1. GaN(10-10) whose top Ga and N atoms carry one NH2 and one H respectively, after adsorbing 2.0 HCl per nm², surface unit cell of 0.99 nm²: r²SCAN+rVV10 shift of the vacuum level from the unmodified surface (against the potential deep in the slab) 1.00 eV